Calculated properties

the reaction SiCl4* → SiCl3* + Cl* on Si-terminated TaSi2(10-12) precovered with 6.5 I per nm² (1.53 nm² cell) was studied in harmonic transition-state theory on optB88-vdW//rev-vdW-DF2 (remark: the same calculation in rev-vdW-DF2 missed its lab check on clean surfaces' barriers; the barrier may be too high, as the path starts above the reactants' lowest state; the surface itself rearranges; the layer rearranges into a higher form than its reference, and a lower one may exist; the search may have missed a lower arrangement of the layer; DFT didn't follow the whole path; may be too fast, as any rise to the separated fragments isn't counted), where its log10(s<sub>r</sub>) at 300 °C, with s<sub>r</sub> the reactive sticking coefficient without blocking by the layer equals -26.3.
the reaction Ir(MeCp)(chd)* → Ir(MeCp)* + chd* on Ir(111) precovered with 5.6 NH per nm² (1.61 nm² cell, chd: 1,3-cyclohexadiene) was studied in harmonic transition-state theory on RPBE//rev-vdW-DF2 (remark: the layer has a lower arrangement that the search missed; the search may have missed a lower arrangement of the layer; a lower path, on which other bonds change too, may exist; DFT didn't follow the whole path; may be too fast, as any rise to the separated fragments isn't counted), where its log10(s<sub>r</sub>) at 300 °C, with s<sub>r</sub> the reactive sticking coefficient without blocking by the layer equals -28.0.
Within harmonic transition-state theory on rev-vdW-DF2, Ni(CH<sub>2</sub>CHCH<sub>2</sub>)<sub>2</sub>(ads) → Ni(CH<sub>2</sub>CHCH<sub>2</sub>)(CH<sub>2</sub>CHCH)(ads) + H(ads) on Si-terminated NiSi<sub>2</sub>(111), CH<sub>2</sub>CHCH<sub>2</sub>-precovered at 5.2 nm⁻² (slab area 1.15 × 10⁻¹⁴ cm² per cell) (remark: this method missed its lab check on clean surfaces' barriers; the layer has a lower arrangement that the search missed; the layer rearranges into a higher form than its reference, and a lower one may exist; the search may have missed a lower arrangement of the layer; any barrier to entering the layer is left out; may be too fast, as any rise to the separated fragments isn't counted) is found to have a log10(s<sub>r</sub>) at 300 °C, with s<sub>r</sub> the reactive sticking coefficient without blocking by the layer of -16.3.
MoF<sub>5</sub>(ads) → MoF<sub>4</sub>(ads) + F(ads) on Mo(110) at an Al precoverage of 14.3 nm⁻² (slab area 1.12 × 10⁻¹⁴ cm² per cell) was studied in harmonic transition-state theory on rev-vdW-DF2 (remark: this method missed its lab check on clean surfaces' barriers; may be too fast, as any rise to the separated fragments isn't counted), where its log10 of the fraction of gas-phase collisions with the surface that lead to reaction at 300 °C equals 0.0.